SrCo$_{2}$As$_{2}$(101) (I4/mmm, no. 139), 11.3 Å film; AM05; DOS within ~0.2 eV of E$_{F}$: 0.799 states/eV per atom; largest single-site spin moment (m$_{max}$): 0.002 μB
GaAl$_{5}$P$_{6}$ (C2/m, no. 12); r²SCAN (remark: doubtful: it includes the strain energy of another functional's geometry); heat of formation: -0.4 eV/atom
GaAl$_{2}$Sb$_{3}$(11$\bar{2}$0) (P3m1, no. 156), 6.6 Å film; PET-OMAD-S (machine-learned potential); surface energy per unit area: 0.6 J m-2
MgZnO$_{2}$(10$\bar{1}$0) (R$\bar{3}$m, no. 166), 5.2 Å film; GGA-PBEsol; surface energy per unit area: 1.8 J m-2
zinc-blende SiGe (F$\bar{4}$3m, no. 216); LDA; calculated E$_{g}$: 0.5 eV [experiment: Si0.5Ge0.5 (alloy, amorphous): optical gap 1.43 eV (film, hydrogenated a-Si,Ge:H, about 50 at.% Ge, magnetron sputtered, Tauc plot)]
EuGe2 (P6/mmm); MACE-MPA-0 (machine-learned potential); cell volume per atom: 24 A^3/atom
Ta$_{3}$CrSe$_{8}$, free-standing 2D crystal; r²SCAN (remark: doubtful: it includes the strain energy of another functional's geometry); heat of formation: -0.8 eV/atom
TaSiC$_{2}$ (P3m1, no. 156), neutral carbon vacancy (site 4 of 6), 36-atom cell, from the pure elements; PET-OMAD-S (machine-learned potential); formation enthalpy: 2.5 eV
TlAg$_{3}$ (Fm$\bar{3}$m, no. 225); MACE-MPA-0 (machine-learned potential) (remark: doubtful: the cell and its end members may not have kept one structure); ΔE$_{mix}$ vs. Im$\bar{3}$m Tl and Im$\bar{3}$m Ag: 79.56 meV per atom
BiSbSeTe$_{2}$ (R3m, no. 160), free-standing 2D crystal, 1 layer; LDA (VWN); directionally averaged hole effective mass (harmonic mean): 0.468 m_e
HfTiN$_{2}$ (P4/mmm, no. 123), tantalum replacing hafnium, 1 in 8; GGA-PBEsol; cell length a: 3.087 Å; lattice constant c: 4.357 Å; mean dopant–neighbour distance over the 6 closest atoms: 2.177 Å; relative change in volume per atom: -0.602 %
Ag$_{2}$In$_{5}$ (C2/m, no. 12); PET-MAD-S 1.6 (machine-learned potential); cell volume per atom: 23 A^3/atom
WMo2 (C2/m), (010) surface, 6.6 Å film; GGA-PBEsol; DOS within ~0.2 eV of E$_{F}$: 0.986 states/eV per atom
TaMoS$_{2}$Se$_{2}$ (P3m1, no. 156), neutral sulfur vacancy (next to 3 Mo), 24-atom cell; PBE+D3(BJ); DOS within ~0.4 eV of E$_{F}$: 0.453 states/eV per atom
B20 CrSi; LDA; heat of formation: -0.3 eV/atom [experiment: formation enthalpy -53.3 kJ/mol (298 K, Knudsen effusion mass spectrometry)]
Hf$_{4}$Ni$_{4}$AlSn (P4/m, no. 83); MACE-MPA-0 (machine-learned potential); G$_{Hill}$: 56.71 GPa; E$_{VRH}$: 150.1 GPa; highest Gamma-point phonon wavenumber of the calculated cell: 247.5 cm^-1